Computed values

r2SCAN meta-GGA gives HfO2: polar orthorhombic HfO2 with 1 Al added, and 1 Hf and 2 O removed, in charge state +1, structure 626bc5 an energy relative to the initial configuration of 0.03 eV.
PBEsol predicts that SiO2: α-quartz with 1 N and 3 H added, in charge state +1, structure f2759e has an energy relative to the initial configuration of -1.23 eV.
PBEsol predicts that Ru: the Ru(0001) surface with 1 Cl, 1 O and 2 H added, structure 66ed1b has an energy relative to the initial configuration of -0.35 eV.
PBEsol predicts that ZrO2: monoclinic ZrO2 with 1 N and 3 H added, and 2 O removed, in charge state +2, structure cf0095 has an energy relative to the initial configuration of -0.63 eV.